Within RPA@r2SCAN, Be4SiC3N8 in No. 5 is found to have a ΔE_mix vs. I-42d BeCN2 and I-42d BeSiN2 of 74.22 meV atom⁻¹.